Simulation summary

r2SCAN+rVV10 gives BaSrOSe (space group Pca21) a barium 5p occupation number per atom of 6.0, a centroid of the occupied Ba 5p PDOS (E_VBM = 0) of -11.65 eV, an oxygen 2p occupation number per atom of 5.4, a centroid of the occupied O 2p PDOS (E_VBM = 0) of -1.38 eV, a selenium 4p occupation number per atom of 5.4 and a centroid of the occupied Se 4p PDOS (E_VBM = 0) of -0.72 eV.
DFT-r2SCAN gives Ge2Pt7Y (space group #139) a volume-specific absorption cross-section σ_abs/V of a small sphere in H₂O (400–700 nm) of 12 μm²/μm³ and a volume-specific absorption cross-section σ_abs/V of a small sphere in H₂O (700–1350 nm) of 5.3 μm²/μm³.
DFT-r2SCAN predicts that Ca2ScGaO (space group P4/mmm) has a density of electronic states at εF of 0.15 per eV per atom.
DFT-r2SCAN predicts that Ca3Ni4Si2 (space group #12) has an elastic stiffness C11 of 116 GPa, an elastic stiffness C12 of 44.6 GPa, an elastic stiffness C13 of 45.1 GPa, an elastic stiffness C22 of 177 GPa, an elastic stiffness C23 of 62.0 GPa and an elastic stiffness C33 of 129 GPa.
r2SCAN+rVV10 gives Ca3AuSb (space group P21/m) a spontaneous magnetization of 0.026 T and an electron spin polarisation at εF of 29 %.
DFT-r2SCAN predicts that FeRu5 (space group #38) has an average Fe Bader charge of 0.44 e and an average Ru Bader charge of -0.09 e.
DFT-r2SCAN predicts that AgHfPt6 (space group #123) has a modulus of elasticity in shear of 79.0 GPa, an elastic modulus (E) of 213 GPa, a Poisson's ratio σ of 0.35, a mass density of 19.1 g/cc, a modulus of hydrostatic compression of 230 GPa and a universal anisotropy factor AU of 0.31.
DFT-r2SCAN predicts that Ni3CuGe (space group Cmcm) has a reflectance at a wavelength of 450 nm of 50 %, a reflectance at a wavelength of 550 nm of 56 %, a reflectance at a wavelength of 633 nm of 58 % and a reflectance at a wavelength of 650 nm of 58 %.